## amorphous phase of InGaZnO<sub>4</sub> (270 K/ps quench), In atom (neighbours O at 2.08, 2.08, 2.29 and 2.38 Å; nearest metal Ga at 3.19 Å; 2.04 Å from the defect) with the most spin in its sphere at an O vacancy (charge +1; the missing O was bonded to 2 In and 1 Ga; nearest metals In at 2.0 Å, In at 2.1 Å, Ga at 2.3 Å, Ga at 3.5 Å and In at 3.8 Å)
HSE06 on r2SCAN geometries results
remark: not checked against measurements; a learned potential made the glass; this method's Ga and In couplings were 30 to 70% too small in two measured radicals; the isotropic part lacks core polarization; this form is never the stable one in HSE06
isotropic part of the ¹¹⁵In hyperfine tensor: 4660 MHz
principal value of A(¹¹⁵In) with the smallest magnitude: 4569 MHz
¹¹⁵In HFCC (intermediate-magnitude principal component): 4573 MHz
largest-magnitude eigenvalue of the In-115 hyperfine matrix: 4838 MHz

## isolated Si⁰–Te⁰ atom pair, lowest electronic state found, head-on collision, by centre-of-mass energy
scalar-relativistic ωB97M-V results
remark: not checked against measurements
r<sub>min</sub> at 1000 eV: 0.558 Å
r<sub>min</sub> at 3000 eV: 0.3751 Å

## the reaction Zn(C2H5)(acac)* → Zn(C2H5)* + acac* on Rh(111), acac: acetylacetonate
rev-vdW-DF2 results
remark: this method puts whole depositions too far uphill
ΔE of reaction with adsorbates at infinite separation: 0.02 eV

## amorphous SiO<sub>2</sub> with 4.1 OH per 100 Å² of surface, 1-hexene adsorbed, 1.45 nm² cell, gas at 10 Pa
transition-state theory on r2SCAN+rVV10 results
remark: not checked against measurements; one patch of a glass that a learned potential made; the slab has a lower form
log10 of the equilibrium fractional coverage by the intact molecule at 250 °C, ignoring reactions: -6.4

## amorphous phase of In-Ga-Zn-O with 1:1:4 cation stoichiometry, O atom (bonded to 4 Zn at 1.91 to 2.18 Å), defect-free, quenched sample 4
HSE06 on r2SCAN geometries results
remark: such values missed their lab check; a learned potential made the glass; the sign means little, as η is near 1
¹⁷O quadrupole coupling C_Q (eQV_zz/h): 1.11 MHz

## reaction Cu(hfac)(cod)* + H* → Cu(cod)* + Hhfac* on Cu(111), Hhfac: hexafluoroacetylacetone (enol), cod: 1,5-cyclooctadiene, hfac: hexafluoroacetylacetonate
harmonic transition-state theory on r2SCAN+rVV10//rev-vdW-DF2 results
remark: the same calculation in rev-vdW-DF2 missed its lab check on barriers; DFT didn't follow the whole path
base-10 logarithm of the per-site forward rate constant in s⁻¹ at 200 °C and unit coverages: 6.9
base-10 logarithm of the per-site forward rate constant in s⁻¹ at 300 °C and unit coverages: 8.2
base-10 logarithm of the per-site forward rate constant in s⁻¹ at 400 °C and unit coverages: 9.1

## H-covered Ge(001)-2×1, reaction BCl3(g) + H* → BCl2* + HCl(g) (exchange with a surface group; the two bonds swap partners) at a surface Ge atom, 2.56 nm² cell
ωB97M-V//r2SCAN+rVV10 with a CCSD(T) cluster correction results
remark: not checked against measurements
energy of adsorption before reaction, with negative values for bound states: -0.24 eV
E<sub>rxn</sub> (separated products vs. separated reactants): 0.40 eV
ΔE<sub>rxn</sub> from the separated reactants to the adsorbed products, prior to desorption: 0.21 eV
energy of desorption of the gaseous product: 0.19 eV

## CO<sub>2</sub>* dissociation to CO* + O* at the (10-15) surface of ruthenium
harmonic transition-state theory on RPBE//rev-vdW-DF2 results
lg(k<sub>fwd</sub>/s⁻¹) at 200 °C: 7.5
lg(k<sub>fwd</sub>/s⁻¹) at 300 °C: 8.5
lg(k<sub>fwd</sub>/s⁻¹) at 400 °C: 9.2
common logarithm of the rate constant of the back reaction in s⁻¹ per site, at 300 °C and unit coverages: -0.5
log10 of the reactive uptake coefficient per gas-surface collision at T = 300 °C: -6.3

## single Ru atom adsorbed on Ir(111) at a biaxial strain of −1.5%
GGA-PBEsol results
remark: the same calculation in r2SCAN+rVV10 missed its lab check on metal adatoms
atomic adsorption energy with respect to the isolated atom (negative means binding): -5.509 eV

## Si(100)-(2×1), with one H on each dimer atom, reaction aniline → NHPh* + H* (by N-H scission, opening one of the surface's Si-Si bonds), 1.18 nm² cell
ωB97M-V//r2SCAN+rVV10 results
remark: r2SCAN+rVV10 missed its lab check on barriers; the saddle covers only part of the step
activation energy E<sub>a</sub> referenced to the adsorbed state: 1.05 eV
apparent barrier (transition state vs. separated reactants): 0.59 eV

## aqueous cleavage of the Si-Si bond of SiH(OH)-SiH2 in the ring SiH(OH)(SiH2)4 (a cluster model of amorphous silicon) by HF, 3 further explicit waters, etchant at 1 mol/L, associative path
PBE0-D3(BJ)/SMD//B3LYP-D4 results
remark: this method missed its lab check; the change with temperature is unreliable
log10 k (Eyring, per bond, k in s⁻¹, 80 °C, 1 M etchant): 0.6

## CFI + CF<sub>2</sub> dissociation channel of the isolated C<sub>2</sub>F<sub>3</sub>I molecule, parent molecule: trifluoroiodoethylene
r2SCAN-D4//ωB97X-D3(BJ) results
remark: not checked against measurements
bond dissociation energy D_0: 3.84 eV

## SiCl(NiPr<sub>2</sub>) + Cl⁻ channel of DEA to gaseous SiCl<sub>2</sub>(NiPr<sub>2</sub>)
ωB97M-V//ωB97X-D3(BJ) results
remark: not checked against measurements
E<sub>th</sub> (thermochemical, 0 K): -0.96 eV

## Σ17 (530)[001] symmetric tilt grain boundary in bcc Mo
r2SCAN + Landauer transport results
remark: this method missed its lab check
specific resistance: 0.866 fΩ m²
average reflection probability R: 50.9 %
areal Landauer conductance: 0.5883 ×10¹⁵ S/m²

## amorphous In-Zn oxide (In:Zn = 1:3), Zn atom (with a share of the trapped electrons; neighbours O at 1.96, 2.00 and 2.15 Å; nearest metal Zn at 2.60 Å; 1.76 Å from the defect) at an O vacancy holding one H (charge -1; as H on metal; the missing O was bonded to 1 In and 3 Zn; nearest metals Zn at 1.5 Å, Zn at 1.8 Å, In at 2.0 Å, Zn at 2.5 Å and Zn at 3.1 Å)
HSE06 ΔSCF on r2SCAN geometries results
remark: not checked against measurements; a learned potential made the glass; it may ionize in a larger cell; metals trap two of the electrons, and in HSE06 such forms are almost never as stable as charge +1; without the cell's charged background, about 0.2 eV higher per unit of positive charge
E<sub>B</sub>(Zn 2p) − ⟨E<sub>B</sub>(Zn 2p, defect-free film)⟩: 0.17 eV

## Ni(CH3C(CH2)CH3)Cl adsorbed on Al/Ni-terminated NiAl(110)
rev-vdW-DF2 results
remark: this method missed its lab check
formation energy relative to Ni(s), CH<sub>4</sub>(g), HCl(g) and H<sub>2</sub>(g): 1.57 eV